crystal & space group & case & theory & remark & result & experiment \\
\hline
Fe5Sb4 & Imm2 & - & PET-OMat-S (machine-learned potential) & - & volume per atom 16.6 Å³/atom & - \\
(110)-oriented WCo$_{2}$Al surface & P4/mmm & 3.8-Å-thick slab & HSE06 & - & average DOS within approximately ±0.2 eV of the Fermi level 0.624 states/eV per atom & - \\
BaSrZnAl & R3m & - & MACE-MPA-0 (machine-learned potential) & doubtful: it relaxed to a cell whose proportions differ from the given one's by over 8% & isotropic shear modulus μ (Hill approximation) 8.36 GPa; aggregate Young's modulus Y (VRH) 21.04 GPa; elastic stiffness coefficient c$_{11}$ 34.65 GPa; elastic stiffness coefficient c$_{12}$ 6.72 GPa; elastic stiffness coefficient c$_{13}$ 8.92 GPa; elastic stiffness coefficient c$_{33}$ 17.81 GPa & - \\
AlB2P3 & P63mc & Ge substituting for B (site 2 of 2), 1 in 16 & rev-vdW-DF2 & doubtful: it includes the strain energy of another functional's geometry & ΔE$_{sub}$ 1.63 eV & - \\
Mg$_{4}$Te$_{3}$S & Cm & - & r²SCAN & - & computed energy gap 2.45 eV & - \\
La$_{6}$In$_{2}$GaGe & F222 & - & LAK & doubtful: it includes the strain energy of another functional's geometry & enthalpy of mixing ΔH$_{mix}$ from the Fmmm end members La$_{3}$InGa and La$_{3}$InGe -3.041 meV atom⁻¹ & - \\
rhombohedral LaAlO3 & R-3c & Mo substituting for Al, 1 in 8 & GGA-PBEsol & - & computed largest energy gap near the Fermi level 2.503 eV; computed energy gap between occupied and unoccupied states 1.021 eV & undoped LaAlO3 (perovskite, R-3c): band gap 5.6 eV \\
Co$_{4}$IrPtCu$_{4}$Al$_{6}$ & Fmm2 & - & r²SCAN & - & average DOS within approximately ±0.4 eV of the Fermi level 0.484 states/eV per atom & - \\
MgZn$_{2}$Al$_{2}$ & I4/mmm & Ni$_\text{Zn}$, 1 in every 10 substituted & MACE-MPA-0 (machine-learned potential) & - & ΔE$_{sub}$ -1.10 eV & - \\
strontium metasilicate (SrSiO$_{3}$) & Pna2$_{1}$ & (010) surface plane, 22.5-Å-thick slab & r²SCAN & - & CBM depth below vacuum 1.18 eV & - \\
(110)-oriented In$_{2}$GeTe surface & I-42d & 4.5-Å-thick slab & HSE06 & - & CBM depth below vacuum 3.52 eV & - \\
(100)-oriented La$_{2}$YNi$_{2}$B$_{2}$N$_{3}$ surface & I4/mmm & 7.3-Å-thick slab & MACE-MPA-0 (machine-learned potential) & - & γ$_{surf}$ 1.33 J m⁻² & - \\
Sr$_{2}$CoCuP$_{2}$ & P-6m2 & - & r²SCAN & - & unit-cell parameter a 3.987 Å; unit-cell parameter c 8.857 Å; ρ$_{calc}$ 4.899 g/cm^3; mean nearest-neighbor separation 2.595 Å; minimum atomic pair distance r$_{min}$ 2.302 Å & - \\
BaAu$_{4}$As$_{2}$ & - & (100)-oriented film, around 12 Å in thickness, indices relative to the ordered structure's axes, outermost Au exchanged for Cu & GGA-PBEsol & - & mean nearest-neighbor separation 2.601 Å; separation of the outermost nuclei along the surface normal 11.16 Å; shortest interatomic distance between a substituted site and the remainder of the film 2.320 Å & - \\
Pt4Zn3Ga & I4/mmm & (100) surface, 6.0 Å film & r²SCAN & - & mean nearest-neighbor separation 2.598 Å; vertical distance between the film's topmost and bottommost nuclei 4.645 Å; minimum atomic pair distance r$_{min}$ 2.515 Å & - \\
CdHgZnS$_{3}$ & Pmm2 & neutral Zn$_\text{S}$ (next to 1 Cd, 2 Hg and 1 Zn), cell size N$_{atoms}$ = 24 & HSE06 & doubtful: the k-points may have missed a band edge, or a crossing of bands & computed energy gap between occupied and unoccupied states 0.577 eV & - \\
Au$_{4}$In$_{3}$SnSb$_{4}$ & Cm & neutral Sn$_\text{Sb}$ (site 2 of 4), 36-site supercell, all Δμ = 0 relative to the elemental phases & HSE06 & doubtful: it includes the strain energy of another functional's geometry & defect formation energy -0.27 eV & - \\
In$_{7}$AlAs$_{5}$Sb$_{3}$ & Pm & neutral In$_\text{As}$ (site 3 of 5), 32-site supercell, all Δμ = 0 relative to the elemental phases & r²SCAN+D3(BJ)-ATM & doubtful: it includes the strain energy of another functional's geometry & defect formation energy 2.02 eV & - \\
Pd$_{20}$Ag$_{3}$Au & I4/mmm & - & r²SCAN & - & heat of formation -0.02 eV per atom & - \\
W$_{2}$Ir$_{3}$RhAl$_{2}$ & I4mm & - & r²SCAN & - & transverse wave speed c$_{T}$ in a polycrystalline solid 3.304 km s⁻¹; Debye temperature from elastic constants 452.2 K & - \\
A-site-ordered perovskite Al$_4$Mn$_3$O$_{12}$Y & - & Cd$_{Mn}$, site fraction 1/6 & LDA+U & not the ground state & maximum atom-resolved spin moment 3.901 μ_B & - \\
(100)-oriented AgVF$_{6}$ surface & C2/m & 7.8-Å-thick slab & HSE06 & - & computed energy gap 2.29 eV & - \\
LiBa2ReN4 & P21/m & W substituting for Re, 1 in 4 & CAM-B3LYP & doubtful & computed largest energy gap near the Fermi level 4.147 eV & - \\
Pt$_{4}$SSe$_{7}$ & P3m1 & Rh$_\text{Pt}$ (site 4 of 4), 1 in every 12 substituted & r²SCAN+SOC & doubtful: it includes the strain energy of another functional's geometry & ΔE$_{sub}$ -0.13 eV & - \\
α-Ga2O3 & R-3c & Cr substituting for Ga, 1 in 16 & r²SCAN+rVV10 & - & net spin magnetisation per cell 3 μ_B; maximum atom-resolved spin moment 2.556 μ_B & - \\
PtNi2 & C2/m & (010) surface, 5.5 Å film & HSE06 & doubtful: it includes the strain energy of another functional's geometry & γ$_{surf}$ 1.72 J m⁻² & - \\
(100)-oriented SrAuP surface & I4$_{1}$md & 10.7-Å-thick slab & GGA-PBEsol & - & E$_{vac}$ − E$_{F}$ 3.32 eV & - \\
Ag$_{2}$HgSiSeTe$_{3}$ & Cm & - & HSE06 & - & computed energy gap 0.85 eV & - \\
(001)-oriented PtPd$_{8}$ surface & I4/mmm & 7.8-Å-thick slab & BEEF-vdW & - & average DOS within approximately ±0.2 eV of the Fermi level 2.046 states/eV per atom & - \\
CoCuSn$_{2}$ & P-6m2 & neutral Sn$_\text{Cu}$, cell size N$_{atoms}$ = 32 & HSE06 & - & average DOS within approximately ±0.4 eV of the Fermi level 0.457 states/eV per atom & - \\
BaAg & Pnma & (010) surface, 4.9 Å film & LDA & doubtful & average DOS within approximately ±0.2 eV of the Fermi level 0.530 states/eV per atom & - \\
Ti2Rh6B & Fm-3m & - & SCAN+rVV10 & - & average DOS within approximately ±0.2 eV of the Fermi level 0.532 states/eV per atom & - \\